Simulation summary

At the MS0 level, Ge(As) (site 4 of 4) in In7GaAs8 in P2 (1 in 16) (remark: doubtful: it includes the strain energy of another functional's geometry) shows a substitution energy of 1.2 eV.